compound & space group & functional & remark & energy of formation [eV per atom] \\
\hline
In$_3$Al$_2$N$_2$Sb$_3$ & R3m & HSE06 & doubtful: it includes the strain energy of another functional's geometry & 0.10 \\
SrAlAuS$_3$ & Cmcm & vdW-DF & doubtful: it includes the strain energy of another functional's geometry & -1.17 \\
W2PtPd3 & Pmm2 & HSE06 & - & -0.19 \\
Cu$_3$Ni & Pmm2 & r²SCAN & - & 0.04 \\